DFT results

PBEsol+D3 gives a nanosheet of orthorhombic GaAlS3 (Cmc2_1) (2L) an EA of 3.82 eV. TM predicts that the (100) facet of tetragonal TiSiO4 (P-42_1m) (film thickness 6.6 Å) has an EA of 5.36 eV. TASK predicts that the (110) facet of tetragonal Cd2SeTe (I-42d) (film thickness 4.4 Å) has an EA of 2.68 eV. PBEsol gives the (010) facet of monoclinic Sr2SbSnP (P2_1/m) (film thickness 17.6 Å) an EA of 3.52 eV. r²SCAN predicts that the (010) surface of La5PAs4 (Immm) (12.2 Å film) has an EA of 3.70 eV. SG4 gives the (11-20) facet of rhombohedral Sr2CuO2Br (R-3m) (film thickness 4.0 Å) an EA of 1.54 eV. r2SCAN+rVV10 predicts that the point defect V(Te)^0 (site 7 of 9) in a sheet of Bi3InSb2Te9 (30 atoms per supercell) has an EA of 4.49 eV. r2SCAN+rVV10 gives the (010) facet of monoclinic Mg2GeSiO6 (P2_1/c) (film thickness 5.0 Å) an EA of 3.04 eV. LDA predicts that the (11-20) facet of trigonal MgBeZnTe3 (P3m1) (film thickness 10.6 Å) has an EA of 3.65 eV. HSE12 gives the (100) facet of tetragonal AcOBr (P4/nmm) (film thickness 6.4 Å) an EA of 1.47 eV. SCAN+rVV10 predicts that the (010) surface of InGa2P2Sb (Cm) (6.2 Å film) has an EA of 4.74 eV. HSE06 gives the (11-20) surface of FrLuS2 (P63/mmc) (4.0 Å film) an EA of 1.76 eV. HSE06+D3 predicts that a nanosheet of monoclinic Mo2SSe2Te (Cm) (2L) (remark: doubtful) has an EA of 4.09 eV. r²SCAN predicts that the (11-20) surface of RbKAg2Te2 (P-3m1) (9.5 Å film) has an EA of 2.61 eV. PBEsol predicts that the (100) facet of triclinic CuNb2O6 (P-1) (film thickness 3.6 Å) (remark: not the ground state) has an EA of 5.65 eV. TASK predicts that a nanosheet of monoclinic Zr2Se3Te (Cm) (2L) (remark: doubtful) has an EA of 4.76 eV. LDA gives the (100) facet of orthorhombic Cs2HgClBr3 (Immm) (film thickness 8.2 Å) an EA of 4.03 eV. r²SCAN predicts that the (010) facet of monoclinic Sr6SeTe5 (C2/m) (film thickness 6.9 Å) has an EA of 2.59 eV. r²SCAN gives the (11-20) facet of rhombohedral Ca2NBr (R-3m) (film thickness 3.7 Å) an EA of 1.58 eV. HISS gives the (100) facet of orthorhombic CaMnOS (Cmc2_1) (film thickness 3.7 Å) (remark: not the ground state; doubtful: the cells may differ in a second way, such as a distortion that only some of them made, so their differences needn't come from the stated change) an EA of 1.98 eV. LDA gives the (11-20) surface of SrHSBr (P63mc) (11.7 Å film) an EA of 2.53 eV. PBEsol+D3 gives the (11-20) facet of trigonal InBP2 (P3m1) (film thickness 7.2 Å) an EA of 4.07 eV. MVS predicts that a sheet of Hf3TiS4Se4 (Cm) (1 layer) has an EA of 5.65 eV. HSE06 gives the (100) facet of monoclinic K2CdSbH (P2_1/m) (film thickness 14.1 Å) an EA of 0.94 eV.